With a search for surface states (r2SCAN), we obtain for Ag2MgSiSe3S (Cm) a calculated reach of empty surface states into the gap of 0.00 eV, a calculated reach of filled surface states into the gap of 0.00 eV and a calculated part of the gap that surface states fill of 0.00 eV.
Calculations on Cu2MgSiTe4 (I-42m) with a search for surface states (r2SCAN+rVV10) yield a calculated reach of empty surface states into the gap of 0.03 eV, a calculated reach of filled surface states into the gap of 0.00 eV and a calculated part of the gap that surface states fill of 0.03 eV.
With a search for surface states (r2SCAN+rVV10), we obtain for ordered Mg0.125Cd0.875Te (F-43m) a calculated reach of empty surface states into the gap of 0.00 eV, a calculated reach of filled surface states into the gap of 0.01 eV and a calculated part of the gap that surface states fill of 0.01 eV.
Calculations on CdBeTe2 (P4_12_12) with a search for surface states (r2SCAN+rVV10) yield a calculated reach of empty surface states into the gap of 0.00 eV, a calculated reach of filled surface states into the gap of 0.00 eV and a calculated part of the gap that surface states fill of 0.00 eV.
With a search for surface states (r2SCAN+rVV10), we obtain for Al2BiAs (I-42d) (remark: may differ on a face or cut of like energy; a narrow gap among heavy atoms, without spin-orbit coupling) a calculated reach of empty surface states into the gap of 0.38 eV, a calculated reach of filled surface states into the gap of 0.00 eV and a calculated part of the gap that surface states fill of 0.38 eV.
With a search for surface states (r2SCAN), we obtain for AgGaSi3H2Br2Cl (C2/m) a calculated reach of empty surface states into the gap of 0.00 eV, a calculated reach of filled surface states into the gap of 0.00 eV and a calculated part of the gap that surface states fill of 0.00 eV.
Calculations on InAlO3 (Pnma) with a search for surface states (r2SCAN) yield a calculated reach of empty surface states into the gap of 0.00 eV, a calculated reach of filled surface states into the gap of 0.01 eV and a calculated part of the gap that surface states fill of 0.01 eV.
Calculations on Cu2BeSiSe2S2 (Pc) with a search for surface states (r2SCAN) yield a calculated reach of empty surface states into the gap of 0.00 eV, a calculated reach of filled surface states into the gap of 0.00 eV and a calculated part of the gap that surface states fill of 0.00 eV.
Calculations on clinopyroxene MgGeO3 (C2/c) with a search for surface states (r2SCAN) (remark: may differ on a face or cut of like energy) yield a calculated reach of empty surface states into the gap of 0.00 eV, a calculated reach of filled surface states into the gap of 0.12 eV and a calculated part of the gap that surface states fill of 0.12 eV.
With a search for surface states (r2SCAN), we obtain for SrHPO4 (P212121) a calculated reach of empty surface states into the gap of 0.21 eV, a calculated reach of filled surface states into the gap of 0.30 eV and a calculated part of the gap that surface states fill of 0.51 eV.
Calculations on Ruddlesden-Popper strontium orthotitanate (I4/mmm) with a search for surface states (r2SCAN) yield a calculated reach of empty surface states into the gap of 0.11 eV, a calculated reach of filled surface states into the gap of 0.00 eV and a calculated part of the gap that surface states fill of 0.11 eV.
With a search for surface states (r2SCAN), we obtain for SrGe4O9 (P321) (remark: a learned potential puts a cut that couldn't be used 0.25 J/m² lower) a calculated reach of empty surface states into the gap of 0.02 eV, a calculated reach of filled surface states into the gap of 1.15 eV and a calculated part of the gap that surface states fill of 1.17 eV.